Computed values

Formula; Space group; System; Theory; Remark; Result
ordered Al0.75Ga0.25O; C2, no. 5; -1% biaxial strain in the (001) plane; DFT (PBEsol); -; "harmonic average of the effective mass of holes over crystal directions 1.028 mₑ; median optical transition energy 6.543 eV; ΔE vs. the undeformed cell 2.693 meV per atom; half-trace of the in-plane stress tensor (compression negative) -3.103 GPa"
SrAg2Te2; C2/c; -; r2SCAN meta-GGA; -; "harmonic average of the effective mass of holes over crystal directions 0.464 mₑ; total energy with respect to the P-3m1 structure 62.43 meV per atom"
hexagonal close-packed argon; -; at 1 GPa; r2SCAN+rVV10; -; harmonic average of the effective mass of holes over crystal directions 2.137 mₑ
ScGe3O6H3; R3m, no. 160; at 3 GPa; DFT (PBEsol); -; harmonic average of the effective mass of holes over crystal directions 3.073 mₑ
S (elemental sulfur); C2/c, no. 15; -; r2SCAN meta-GGA; -; harmonic average of the effective mass of holes over crystal directions 0.615 mₑ
OsP4 (osmium tetraphosphide); C2221, no. 20; -; TASK; -; harmonic average of the effective mass of holes over crystal directions 0.344 mₑ
MgPbP2; I-42d, no. 122; -; DFT (PBEsol); -; "harmonic average of the effective mass of holes over crystal directions 0.157 mₑ; median optical transition energy 2.623 eV"
Cu3AgTiTe4; I222, no. 23; -2.4% biaxial strain in the (001) plane; DFT (PBEsol); -; "harmonic average of the effective mass of holes over crystal directions 0.756 mₑ; ΔE vs. the undeformed cell 7.130 meV per atom; half-trace of the in-plane stress tensor (compression negative) -1.968 GPa"
Ca4Hf3O10; I4/mmm; on the lattice of Sr4Hf3O10; mBJ; -; harmonic average of the effective mass of holes over crystal directions 1.843 mₑ
Na2AlFeO4; P2/m; -; DFT (PBEsol); doubtful; harmonic average of the effective mass of holes over crystal directions 1.413 mₑ
C18H4I4N4S4; P-1, no. 2; at 2 GPa; r2SCAN+rVV10; -; harmonic average of the effective mass of holes over crystal directions 2.008 mₑ
K2NbVS4; P-6m2; -; TM; doubtful: the gap is so narrow that the bands may be inverted; harmonic average of the effective mass of holes over crystal directions 0.696 mₑ